{"compound": "orthorhombic perovskite PbZrO3", "space_group": "No. 55", "system": "O-site As (As(O)), Wyckoff position 4e, coordinated by 2 Zr and 2 Pb at an average distance of 2.33 Å", "method": "DFT-r2SCAN", "remark": "this charge state isn't settled", "As–O nearest-neighbour bond length for charge +7 [Å]": 1.77, "displacement of As from the lattice site in charge state +7 [Å]": 1.75, "As–O nearest-neighbour bond length for charge +5 [Å]": 1.74, "displacement of As from the lattice site in charge state +5 [Å]": 1.58, "As–O nearest-neighbour bond length for charge +4 [Å]": 1.79, "displacement of As from the lattice site in charge state +4 [Å]": 1.99}